DFT results

N2NbTa in #187
functional: PET-OMAD-S (machine-learned potential)
elastic constant C44: 184.3 GPa
ν_H: 0.239
speed of sound (longitudinal, polycrystalline): 6.926 km/s
polycrystalline transverse sound velocity: 4.057 km/s
Debye temperature from elastic constants: 608.5 K

AlGaIn3Sb5 in #160
functional: PET-OMat-S (machine-learned potential)
elastic constant C44: 17.13 GPa
ν_H: 0.286
empirical-model Hv: 2.929 GPa
speed of sound (longitudinal, polycrystalline): 3.553 km/s
polycrystalline transverse sound velocity: 1.944 km/s
Debye temperature from elastic constants: 199.3 K

Cu3InO2 in #166
functional: SevenNet-0 (machine-learned potential)
remark: doubtful: it relaxed to a cell whose proportions differ from the given one's by over 8%
elastic constant C44: 7.55 GPa

AlAs2Ga2Sb in #156
functional: PET-OMat-S (machine-learned potential)
elastic constant C44: 29.75 GPa
ν_H: 0.245
empirical-model Hv: 5.078 GPa
speed of sound (longitudinal, polycrystalline): 4.601 km/s
polycrystalline transverse sound velocity: 2.672 km/s
Debye temperature from elastic constants: 299.0 K

AsPS3Y4 in #187
functional: LDA
elastic constant C44: 30.79 GPa
highest Γ-point phonon frequency of the simulation cell: 376.4 cm⁻¹
enthalpy of mixing ΔH_mix from the P-6m2 end members Y4P2S3 and Y4As2S3: 5.084 meV per atom
ν_H: 0.305
speed of sound (longitudinal, polycrystalline): 5.245 km/s
polycrystalline transverse sound velocity: 2.780 km/s

GaAlNP in P3m1
functional: PET-MAD-S 1.6 (machine-learned potential)
elastic constant C44: 52.70 GPa
ν_H: 0.271
empirical-model Hv: 8.953 GPa
speed of sound (longitudinal, polycrystalline): 7.048 km/s
polycrystalline transverse sound velocity: 3.949 km/s
Debye temperature from elastic constants: 525.2 K

CdPSe3 in #148
functional: rVV10
elastic constant C44: 9.59 GPa
ν_H: 0.282

BiP2SnSr2 in #99
functional: PBE
elastic constant C44: 14.39 GPa